First-principles data

r2SCAN with semicore states predicts that an O atom (bonded to 2 In and 1 Ga at 1.83 to 2.17 Å) in a-In-Ga-O (cation ratio In:Ga = 3:1) (pristine, quenched model 1) (remark: such values missed their lab check; a learned potential made the glass) has a C_Q(¹⁷O) of 5.03 MHz.
HSE06 on r2SCAN geometries gives an O atom (bonded to 1 In, 1 Ga and 2 Zn; 2.65 Å from the defect) at an O vacancy holding one H (charge -1; as H on metal; the missing O was bonded to 1 In, 2 Ga and 1 Zn; nearest metals Ga at 1.3 Å, In at 1.7 Å, Zn at 2.7 Å, Ga at 3.1 Å and Zn at 3.3 Å) in amorphous phase of In-Ga-Zn-O with 2:1:3 cation stoichiometry (remark: such values missed their lab check; a learned potential made the glass; metals trap two of the electrons, and in HSE06 such forms are almost never as stable as charge +1; the sign means little, as η is near 1) a C_Q(¹⁷O) of -3.30 MHz.
HSE06 on r2SCAN geometries gives an O atom (of a hydroxyl; neighbours In at 2.17 Å (which has 5 O), In at 2.20 Å (6 O), In at 2.31 Å (6 O); H at 0.971 Å; 0.97 Å from the defect) at interstitial H (charge -1; as a hydroxyl; nearest metals In at 2.5 Å, In at 2.6 Å, In at 2.8 Å, In at 2.8 Å and Zn at 3.4 Å) in amorphous phase of In-Ga-Zn-O with 10:1:1 cation stoichiometry (remark: such values missed their lab check; a learned potential made the glass; it may ionize in a larger cell; metals trap two of the electrons, and in HSE06 such forms are almost never as stable as charge +1) a C_Q(¹⁷O) of -6.52 MHz and a quadrupole asymmetry parameter η of 0.16.
r2SCAN meta-GGA predicts that an O atom (bonded to 1 Ga and 2 Zn; to 1 Ga and 3 Zn without the defect; 2.93 Å from the defect) at an O vacancy (charge +2; the missing O was bonded to 1 In and 2 Zn; nearest metals Zn at 2.6 Å, Zn at 2.7 Å, In at 3.1 Å, Zn at 3.5 Å and Ga at 3.6 Å) in amorphous InGaZnO4 (cooled at 270 K/ps) (remark: such values missed their lab check; a learned potential made the glass; includes a lasting rearrangement of the glass) has a C_Q(¹⁷O) of 4.80 MHz and a quadrupole asymmetry parameter η of 0.81.
r2SCAN meta-GGA gives an O atom (bonded to 2 In and 2 Zn; 2.83 Å from the defect) at an O vacancy holding one H (charge +1; as H on metal; the missing O was bonded to 3 In and 1 Zn; nearest metals In at 2.0 Å, In at 2.3 Å, In at 2.5 Å, Zn at 2.6 Å and Zn at 2.6 Å) in a-In-Zn-O (cation ratio In:Zn = 1:1) (remark: such values missed their lab check; a learned potential made the glass) a C_Q(¹⁷O) of -2.36 MHz and a quadrupole asymmetry parameter η of 0.61.
HSE06 on r2SCAN geometries predicts that an O atom (neighbours Ga at 1.80 Å (which has 4 O), Zn at 1.96 Å (4 O), In at 2.16 Å (5 O); 2.72 Å from the defect) at interstitial H (charge -1; as H on metal; nearest metals Zn at 1.6 Å, Zn at 1.9 Å, Zn at 2.6 Å, Zn at 2.8 Å and Zn at 2.9 Å) in amorphous In-Ga-Zn oxide (In:Ga:Zn = 1:1:4) (remark: such values missed their lab check; a learned potential made the glass; usually not the lowest form at this charge; includes a lasting rearrangement of the glass) has a C_Q(¹⁷O) of 4.82 MHz and a quadrupole asymmetry parameter η of 0.46.
LAK on r2SCAN geometries gives an O atom (bonded to 2 In and 2 Zn; 3.89 Å from the defect) at interstitial H (charge -1; as H on metal; nearest metals Zn at 1.6 Å, Zn at 1.7 Å, Zn at 2.7 Å, Zn at 2.8 Å and In at 2.8 Å) in a-In-Zn-O (cation ratio In:Zn = 1:5) (remark: such values missed their lab check; a learned potential made the glass; usually not the lowest form at this charge) a C_Q(¹⁷O) of 2.79 MHz.
r2SCAN with semicore states gives an O atom (bonded to 1 In, 1 Ga and 1 Zn at 1.84 to 2.07 Å) (the higher in coupling of 2 such) in amorphous phase of In-Ga-Zn-O with 1:4:1 cation stoichiometry (pristine, quenched model 1) (remark: such values missed their lab check; a learned potential made the glass; the sign means little, as η is near 1) a C_Q(¹⁷O) of 4.72 MHz.